First-principles data

Task: estimate the a collision-limit estimate on CCSD(T)//PBE0-D3(BJ) result for the gas-phase reaction Nb(vinyl)Cl4 → NbCl4 + vinyl (remark: not checked against measurements).
Answer: log10 of an upper bound on the high-pressure rate constant in s⁻¹ at 200 °C -3.3, log10 of an upper bound on the high-pressure rate constant in s⁻¹ at 300 °C 0.5 and log10 of an upper bound on the high-pressure rate constant in s⁻¹ at 400 °C 3.2

Q: What does a collision-limit estimate on PBE0-D3(BJ) give for the gas-phase reaction SnCl3(OH) → SnCl3 + OH (remark: not checked against measurements)?
A: The log10 of an upper bound on the high-pressure rate constant in s⁻¹ at 200 °C is -20.1, the log10 of an upper bound on the high-pressure rate constant in s⁻¹ at 300 °C is -13.6 and the log10 of an upper bound on the high-pressure rate constant in s⁻¹ at 400 °C is -9.1.

Task: estimate the a collision-limit estimate on ωB97M(2)//PBE0-D3(BJ) result for the gas-phase reaction HfMe(OMe)3 → Hf(OMe)3 + Me (remark: not checked against measurements).
Answer: log10 of an upper bound on the high-pressure rate constant in s⁻¹ at 200 °C -15.9, log10 of an upper bound on the high-pressure rate constant in s⁻¹ at 300 °C -9.6 and log10 of an upper bound on the high-pressure rate constant in s⁻¹ at 400 °C -5.2

Q: What does a collision-limit estimate on PBE0-D3(BJ) give for the gas-phase reaction [AlMe2(OH)]2 → 2 AlMe2(OH) (remark: not checked against measurements)?
A: The log10 of an upper bound on the high-pressure rate constant in s⁻¹ at 200 °C is -4.8, the log10 of an upper bound on the high-pressure rate constant in s⁻¹ at 300 °C is -0.5 and the log10 of an upper bound on the high-pressure rate constant in s⁻¹ at 400 °C is 2.6.

Task: estimate the a collision-limit estimate on PBE0-D3(BJ) result for the gas-phase reaction CoI(CO)4 → CoI(CO)3 + CO (remark: not checked against measurements; a ground state's spin is unsure; at the collision or kT/h limit).
Answer: log10 of an upper bound on the high-pressure rate constant in s⁻¹ at 200 °C 13.0, log10 of an upper bound on the high-pressure rate constant in s⁻¹ at 300 °C 13.1 and log10 of an upper bound on the high-pressure rate constant in s⁻¹ at 400 °C 13.1

Q: What does a collision-limit estimate on ωB97M-V//PBE0-D3(BJ) give for the gas-phase reaction CH4 → CH3 + H (remark: not checked against measurements)?
A: The log10 of an upper bound on the high-pressure rate constant in s⁻¹ at 200 °C is -31.3, the log10 of an upper bound on the high-pressure rate constant in s⁻¹ at 300 °C is -22.8 and the log10 of an upper bound on the high-pressure rate constant in s⁻¹ at 400 °C is -16.8.

Task: estimate the a collision-limit estimate on CCSD(T)//PBE0-D3(BJ) result for the gas-phase reaction CoCp(cod) → CoCp + cod (cod: 1,5-cyclooctadiene) (remark: not checked against measurements; the program warned about an electronic state).
Answer: log10 of an upper bound on the high-pressure rate constant in s⁻¹ at 200 °C -17.1, log10 of an upper bound on the high-pressure rate constant in s⁻¹ at 300 °C -10.6 and log10 of an upper bound on the high-pressure rate constant in s⁻¹ at 400 °C -6.0

Task: estimate the a collision-limit estimate on ωB97M-V//PBE0-D3(BJ) result for the gas-phase reaction HfCl(OH)3 → Hf(OH)3 + Cl (remark: not checked against measurements).
Answer: log10 of an upper bound on the high-pressure rate constant in s⁻¹ at 200 °C -40.9, log10 of an upper bound on the high-pressure rate constant in s⁻¹ at 300 °C -31.0 and log10 of an upper bound on the high-pressure rate constant in s⁻¹ at 400 °C -24.0

Q: What does a collision-limit estimate on ωB97M(2)//PBE0-D3(BJ) give for the gas-phase reaction [InEtCl2]2 → 2 InEtCl2 (remark: not checked against measurements)?
A: The log10 of an upper bound on the high-pressure rate constant in s⁻¹ at 200 °C is 4.5, the log10 of an upper bound on the high-pressure rate constant in s⁻¹ at 300 °C is 7.2 and the log10 of an upper bound on the high-pressure rate constant in s⁻¹ at 400 °C is 9.1.

Task: estimate the a collision-limit estimate on ωB97M-V//PBE0-D3(BJ) result for the gas-phase reaction MgCp(SMe) → MgCp + SMe (remark: not checked against measurements).
Answer: log10 of an upper bound on the high-pressure rate constant in s⁻¹ at 200 °C -18.7, log10 of an upper bound on the high-pressure rate constant in s⁻¹ at 300 °C -12.4 and log10 of an upper bound on the high-pressure rate constant in s⁻¹ at 400 °C -8.0

Task: estimate the a collision-limit estimate on PBE0-D3(BJ) result for the gas-phase reaction ReCp(CO)2(PF3) → ReCp(CO)2 + PF3 (remark: not checked against measurements).
Answer: log10 of an upper bound on the high-pressure rate constant in s⁻¹ at 200 °C -13.4, log10 of an upper bound on the high-pressure rate constant in s⁻¹ at 300 °C -7.7 and log10 of an upper bound on the high-pressure rate constant in s⁻¹ at 400 °C -3.8

Q: What does a collision-limit estimate on ωB97M(2)//PBE0-D3(BJ) give for the gas-phase reaction Ti(SiH3)4 → Ti(SiH3)3 + SiH3 (remark: not checked against measurements; a species has a lower, rearranged form)?
A: The log10 of an upper bound on the high-pressure rate constant in s⁻¹ at 200 °C is -0.8, the log10 of an upper bound on the high-pressure rate constant in s⁻¹ at 300 °C is 2.6 and the log10 of an upper bound on the high-pressure rate constant in s⁻¹ at 400 °C is 4.9.

Q: What does a collision-limit estimate on ωB97M-V//PBE0-D3(BJ) give for the gas-phase reaction SiH(OMe)3 → SiH(OMe)2 + OMe (remark: not checked against measurements)?
A: The log10 of an upper bound on the high-pressure rate constant in s⁻¹ at 200 °C is -36.7, the log10 of an upper bound on the high-pressure rate constant in s⁻¹ at 300 °C is -26.9 and the log10 of an upper bound on the high-pressure rate constant in s⁻¹ at 400 °C is -20.1.

Q: What does a collision-limit estimate on ωB97M-V//PBE0-D3(BJ) give for the gas-phase reaction SiH3Me → SiH3 + Me (remark: not checked against measurements)?
A: The log10 of an upper bound on the high-pressure rate constant in s⁻¹ at 200 °C is -23.3, the log10 of an upper bound on the high-pressure rate constant in s⁻¹ at 300 °C is -16.1 and the log10 of an upper bound on the high-pressure rate constant in s⁻¹ at 400 °C is -11.0.

Task: estimate the a collision-limit estimate on ωB97M(2)//PBE0-D3(BJ) result for the gas-phase reaction YCp3(PH3) → YCp3 + PH3 (remark: not checked against measurements).
Answer: log10 of an upper bound on the high-pressure rate constant in s⁻¹ at 200 °C 12.0 and log10 of an upper bound on the high-pressure rate constant in s⁻¹ at 300 °C 12.9

Task: estimate the a collision-limit estimate on PBE0-D3(BJ) result for the gas-phase reaction Hf(tBu)(NMe2)3 → Hf(NMe2)3 + tBu (remark: not checked against measurements).
Answer: log10 of an upper bound on the high-pressure rate constant in s⁻¹ at 200 °C -8.5, log10 of an upper bound on the high-pressure rate constant in s⁻¹ at 300 °C -3.5 and log10 of an upper bound on the high-pressure rate constant in s⁻¹ at 400 °C 0.1

Q: What does a collision-limit estimate on CCSD(T)//PBE0-D3(BJ) give for the gas-phase reaction [AlH2Me]2 → 2 AlH2Me (remark: not checked against measurements)?
A: The log10 of an upper bound on the high-pressure rate constant in s⁻¹ at 200 °C is 1.9, the log10 of an upper bound on the high-pressure rate constant in s⁻¹ at 300 °C is 4.7 and the log10 of an upper bound on the high-pressure rate constant in s⁻¹ at 400 °C is 6.6.

Q: What does a collision-limit estimate on ωB97M(2)//PBE0-D3(BJ) give for the gas-phase reaction [Sr(NMe2)2]2 → 2 Sr(NMe2)2 (remark: not checked against measurements)?
A: The log10 of an upper bound on the high-pressure rate constant in s⁻¹ at 200 °C is -10.5, the log10 of an upper bound on the high-pressure rate constant in s⁻¹ at 300 °C is -5.4 and the log10 of an upper bound on the high-pressure rate constant in s⁻¹ at 400 °C is -1.8.

Task: estimate the a collision-limit estimate on ωB97M-V//PBE0-D3(BJ) result for the gas-phase reaction Zr(iBu)(OMe)3 → Zr(OMe)3 + iBu (remark: not checked against measurements).
Answer: log10 of an upper bound on the high-pressure rate constant in s⁻¹ at 200 °C -11.2, log10 of an upper bound on the high-pressure rate constant in s⁻¹ at 300 °C -5.7 and log10 of an upper bound on the high-pressure rate constant in s⁻¹ at 400 °C -1.8

Q: What does a collision-limit estimate on ωB97M-V//PBE0-D3(BJ) give for the gas-phase reaction GaBr3(NMe3) → GaBr3 + NMe3 (remark: not checked against measurements)?
A: The log10 of an upper bound on the high-pressure rate constant in s⁻¹ at 200 °C is 2.2, the log10 of an upper bound on the high-pressure rate constant in s⁻¹ at 300 °C is 5.1 and the log10 of an upper bound on the high-pressure rate constant in s⁻¹ at 400 °C is 7.1.

Task: estimate the a collision-limit estimate on CCSD(T)//PBE0-D3(BJ) result for the gas-phase reaction MgFCl → MgCl + F (remark: not checked against measurements).
Answer: log10 of an upper bound on the high-pressure rate constant in s⁻¹ at 200 °C -47.3, log10 of an upper bound on the high-pressure rate constant in s⁻¹ at 300 °C -36.2 and log10 of an upper bound on the high-pressure rate constant in s⁻¹ at 400 °C -28.3

Q: What does a collision-limit estimate on r²SCAN-D4//PBE0-D3(BJ) give for the gas-phase reaction TiCl2(OiPr)2 → TiCl(OiPr)2 + Cl (remark: not checked against measurements)?
A: The log10 of an upper bound on the high-pressure rate constant in s⁻¹ at 200 °C is -30.3, the log10 of an upper bound on the high-pressure rate constant in s⁻¹ at 300 °C is -22.0 and the log10 of an upper bound on the high-pressure rate constant in s⁻¹ at 400 °C is -16.1.

Q: What does a collision-limit estimate on r²SCAN-D4//PBE0-D3(BJ) give for the gas-phase reaction SbCl → Sb + Cl (remark: not checked against measurements)?
A: The log10 of an upper bound on the high-pressure rate constant in s⁻¹ at 200 °C is -19.9, the log10 of an upper bound on the high-pressure rate constant in s⁻¹ at 300 °C is -13.9 and the log10 of an upper bound on the high-pressure rate constant in s⁻¹ at 400 °C is -9.6.

Q: What does a collision-limit estimate on r²SCAN-D4//PBE0-D3(BJ) give for the gas-phase reaction Ta(NMe2)3 → Ta(NMe2)2 + NMe2 (remark: not checked against measurements)?
A: The log10 of an upper bound on the high-pressure rate constant in s⁻¹ at 200 °C is -17.9, the log10 of an upper bound on the high-pressure rate constant in s⁻¹ at 300 °C is -11.4 and the log10 of an upper bound on the high-pressure rate constant in s⁻¹ at 400 °C is -6.8.

Task: estimate the a collision-limit estimate on ωB97M(2)//PBE0-D3(BJ) result for the gas-phase reaction [CaH2]2 → 2 CaH2 (remark: not checked against measurements).
Answer: log10 of an upper bound on the high-pressure rate constant in s⁻¹ at 200 °C -6.2, log10 of an upper bound on the high-pressure rate constant in s⁻¹ at 300 °C -2.1 and log10 of an upper bound on the high-pressure rate constant in s⁻¹ at 400 °C 0.8

Q: What does a collision-limit estimate on ωB97M-V//PBE0-D3(BJ) give for the gas-phase reaction WCl2(NMe2)4 → WCl2(NMe2)3 + NMe2 (remark: not checked against measurements)?
A: The log10 of an upper bound on the high-pressure rate constant in s⁻¹ at 200 °C is 1.8, the log10 of an upper bound on the high-pressure rate constant in s⁻¹ at 300 °C is 4.9 and the log10 of an upper bound on the high-pressure rate constant in s⁻¹ at 400 °C is 7.1.

Task: estimate the a collision-limit estimate on ωB97M-V//PBE0-D3(BJ) result for the gas-phase reaction Co(MeCp)(CO)2 → Co(MeCp)(CO) + CO (remark: not checked against measurements; unsure, as CCSD(T) disagrees).
Answer: log10 of an upper bound on the high-pressure rate constant in s⁻¹ at 200 °C 6.0, log10 of an upper bound on the high-pressure rate constant in s⁻¹ at 300 °C 8.2 and log10 of an upper bound on the high-pressure rate constant in s⁻¹ at 400 °C 9.8

Q: What does a collision-limit estimate on ωB97M(2)//PBE0-D3(BJ) give for the gas-phase reaction In(OEt)3 → In(OEt)2 + OEt (remark: not checked against measurements)?
A: The log10 of an upper bound on the high-pressure rate constant in s⁻¹ at 200 °C is -12.6, the log10 of an upper bound on the high-pressure rate constant in s⁻¹ at 300 °C is -6.9 and the log10 of an upper bound on the high-pressure rate constant in s⁻¹ at 400 °C is -2.8.

Task: estimate the a collision-limit estimate on CCSD(T)//PBE0-D3(BJ) result for the gas-phase reaction Sn(OH)2 → Sn(OH) + OH (remark: not checked against measurements).
Answer: log10 of an upper bound on the high-pressure rate constant in s⁻¹ at 200 °C -26.6, log10 of an upper bound on the high-pressure rate constant in s⁻¹ at 300 °C -18.9 and log10 of an upper bound on the high-pressure rate constant in s⁻¹ at 400 °C -13.6

Q: What does a collision-limit estimate on CCSD(T)//PBE0-D3(BJ) give for the gas-phase reaction Al(nPr)3 → Al(nPr)2 + nPr (remark: not checked against measurements)?
A: The log10 of an upper bound on the high-pressure rate constant in s⁻¹ at 200 °C is -15.0, the log10 of an upper bound on the high-pressure rate constant in s⁻¹ at 300 °C is -8.7 and the log10 of an upper bound on the high-pressure rate constant in s⁻¹ at 400 °C is -4.2.

Q: What does a collision-limit estimate on ωB97M(2)//PBE0-D3(BJ) give for the gas-phase reaction PdCp2 → PdCp + Cp (remark: not checked against measurements; a ground state's spin is unsure; a structure keeps a stray imaginary mode)?
A: The log10 of an upper bound on the high-pressure rate constant in s⁻¹ at 200 °C is -9.3, the log10 of an upper bound on the high-pressure rate constant in s⁻¹ at 300 °C is -4.2 and the log10 of an upper bound on the high-pressure rate constant in s⁻¹ at 400 °C is -0.6.

Task: estimate the a collision-limit estimate on ωB97M-V//PBE0-D3(BJ) result for the gas-phase reaction PMe2I → PMe2 + I (remark: not checked against measurements).
Answer: log10 of an upper bound on the high-pressure rate constant in s⁻¹ at 200 °C -7.8, log10 of an upper bound on the high-pressure rate constant in s⁻¹ at 300 °C -3.6 and log10 of an upper bound on the high-pressure rate constant in s⁻¹ at 400 °C -0.7